## HfV3O8 [Pmmm]
DFT (PBEsol) results
electronic DOS in a window of about ±0.4 eV centered on the Fermi energy: 0.547 states/eV per atom
spin polarisation in the vicinity of the Fermi level: 93.39 %
highest spin moment of any atom: 1.094 Bohr magnetons

## PbSiGe2 [P3m1], (0001) biaxial strain, ε = -1.6%
DFT (PBEsol) results
electronic DOS in a window of about ±0.4 eV centered on the Fermi energy: 0.208 states/eV per atom
elastic strain energy: 4.585 meV/atom
average in-plane normal stress (+ tensile, − compressive): -1.710 GPa

## Ti7C3N4 [I4mm], at 3 GPa
DFT (PBE) results
electronic DOS in a window of about ±0.4 eV centered on the Fermi energy: 0.310 states/eV per atom

## VTi2HfO8 [Pmmm], uniaxially strained by +2% along [001]
DFT (PBEsol) results
remark: doubtful: the average over energy may be far from the value at the Fermi level itself, and can even change the other way
electronic DOS in a window of about ±0.4 eV centered on the Fermi energy: 0.257 states/eV per atom

## Si2GeC [P1]
revTPSS results
electronic DOS in a window of about ±0.4 eV centered on the Fermi energy: 0.075 states/eV per atom

## Ta3Ti3C4Si2 [P3m1], (0001) biaxial strain, ε = -0.8%
DFT (PBE) results
electronic DOS in a window of about ±0.4 eV centered on the Fermi energy: 0.362 states/eV per atom
elastic strain energy: 1.795 meV/atom
average in-plane normal stress (+ tensile, − compressive): -2.399 GPa

## orthorhombic IrSi
DFT (PBEsol) results
electronic DOS in a window of about ±0.4 eV centered on the Fermi energy: 0.363 states/eV per atom

## WNb2CN2 [Ima2]
DFT (PBE) results
electronic DOS in a window of about ±0.4 eV centered on the Fermi energy: 0.130 states/eV per atom
ΔE relative to the Amm2 configuration: 5.212 meV/atom